Calculated properties

- NaLi2TaSi4O12 (No. 5): DFT (r2SCAN) calculated electronic band gap 5.19 eV